Compound, Space group, System, Functional, Result
Fe4Pt5Ni, P4/mmm, at 1.5 GPa, DFT-PBEsol, DOS near EF (about ±0.2 eV) 0.887 states/eV per atom; DOS spin polarization near EF -27.65 %; largest on-site spin moment 2.838 Bohr magnetons
CH4As2Te, "P2_1/c, monoclinic", -, rVV10, K0 8 GPa